DFT results

crystal & space group & case & observed & functional & remark & result \\
\hline
Ag3 F2 Se1 & Immm & (010) surface plane, 7.7 Å thick layer & - & HSE06 hybrid DFT & - & theoretical band gap 0.00 eV \\
Ca1 Co2 Si2 & I4/mmm & (100) surface plane, 11.5 Å thick layer & - & GGA-PBEsol & - & nearest-neighbor distance averaged over all atoms 2.374 Å; z_max − z_min of the slab's atomic positions 9.821 Å; shortest interatomic distance 2.186 Å \\
Mg2 Rh3 Si1 & Cmmm & neutral magnesium vacancy defect (next to 6 Mg and 8 Rh), 36-atom simulation cell & - & TASK & - & DOS near EF (about ±0.4 eV) 0.273 states/eV per atom \\
VH4O2Cl2 & C2/m & S substituting for Cl, 1 in 10 & - & HSE06 hybrid DFT & not the ground state; doubtful: it relaxed to a cell whose proportions differ from the given one's by over 8% & theoretical largest energy gap near the Fermi level 1.676 eV; theoretical energy separation between the highest filled and lowest empty states 1.676 eV; net spin magnetic moment per cell 14 μB; largest local magnetic moment (spin contribution) 2.430 μB \\
Li2 O3 Pb1 & - & film with its surfaces parallel to the (010) planes, roughly 14 angstroms thick & - & GGA-PBEsol & - & conduction band minimum below the vacuum level 4.35 eV \\
Cl4 N1 V1 & P-1 & oxygen dopant on a nitrogen site, sublattice concentration 1/6 & - & PBEsol+DMFT & - & largest screened d-shell local moment in the paramagnetic phase 1.096 μB; maximum instantaneous local moment of a d shell 1.723 μB \\
Al1 C1 Ti3 & Cmcm & neutral titanium vacancy defect (15-fold site), 30-atom simulation cell & - & DFT-LDA & - & DOS near EF (about ±0.4 eV) 0.790 states/eV per atom \\
Sr5Sn3 & Fmmm & neutral Sr vacancy (5-fold site), 32-atom cell, Sn-rich & - & MACE-MPA-0 (machine-learned potential) & - & E_form 0.79 eV \\
As2 Co1 La1 & P4/nmm & - & - & GGA-PBEsol & - & frequency of the lowest Γ-point optical mode (negative values denote imaginary frequencies) 62.06 cm⁻¹ \\
O5 V2 & C2/m & chlorine dopant on an oxygen site (3-fold site), sublattice concentration 1/20 & - & DFT-LDA & doubtful: it includes the strain energy of another functional's geometry & substitution energy 2.63 eV \\
Ag1 As1 Na2 S4 & I-4 & neutral arsenic self-interstitial, vs. pure elements, 32 atoms/cell & - & r2SCAN meta-GGA & - & E_form 1.25 eV \\
Ag1 Au1 Ba1 Mg1 & R3m & (11-20) surface plane, 4.7 Å thick layer & - & HSE06 hybrid DFT & doubtful & vacuum work function 3.11 eV \\
Al4 As1 Ga4 N7 & Cm & neutral interstitial oxygen, vs. pure elements, 32 atoms/cell & - & HSE06 hybrid DFT & doubtful: it includes the strain energy of another functional's geometry & E_form -0.69 eV \\
Ca2 Pt3 Zn1 & R-3m & neutral interstitial hydrogen, vs. pure elements, 24 atoms/cell & - & PET-OMat-S (machine-learned potential) & - & E_form 0.12 eV \\
Cu2 Mg1 Mn1 S4 & I-42m & - & - & r2SCAN meta-GGA & - & formation energy -0.81 eV/atom \\
Ge3 Ni5 Pt3 Si5 & Cm & ruthenium dopant on a nickel site (next to 3 Ge, 3 Ni, 1 Pt and 3 Si), sublattice concentration 1/10 & - & HSE06 hybrid DFT & - & DOS near EF (about ±0.4 eV) 0.217 states/eV per atom \\
TiAl7 & Fm-3m & neutral Ti-on-Al antisite (next to 10 Al and 2 Ti), 32-atom cell & - & TASK & - & DOS near EF (about ±0.4 eV) 0.483 states/eV per atom \\
IrCu & C2/m & (100) surface, 10.7 Å film & - & r2SCAN+SOC & - & vacuum work function 5.18 eV \\
InGa6As4Sb3 & P1 & neutral Sb vacancy (site 1 of 3), 28-atom cell & - & HSE06 hybrid DFT & - & theoretical energy separation between the highest filled and lowest empty states 0.000 eV \\
S3 Ta1 Te1 W1 & - & bismuth dopant on a tellurium site in a sheet, sublattice concentration 1/6 & - & r2SCAN+D3(BJ) & doubtful & vacuum work function 5.77 eV \\
wurtzite ZnSe & P6_3mc & manganese dopant on a zinc site, sublattice concentration 1/18 & undoped ZnSe (wurtzite, P63mc): band gap 2.8 eV (0 K, direct) & HSE06 hybrid DFT & - & theoretical largest energy gap near the Fermi level 2.295 eV; theoretical energy separation between the highest filled and lowest empty states 2.295 eV; net spin magnetic moment per cell 5 μB; largest local magnetic moment (spin contribution) 4.529 μB \\
Ir1 Ti2 & I4/mmm & neutral iridium vacancy defect, 27-atom simulation cell, Ir-rich chemical potentials & - & MS-PBEl & doubtful: it includes the strain energy of another functional's geometry & E_form 2.94 eV \\
C1 Ta2 & P-31m & (10-10) surface plane, 12.4 Å thick layer & - & HSE06 hybrid DFT & - & DOS near EF (about ±0.2 eV) 0.393 states/eV per atom \\
Ca2 Cr1 N3 & P-1 & (100) surface plane, 4.7 Å thick layer & - & revTPSS & - & theoretical band gap 0.81 eV \\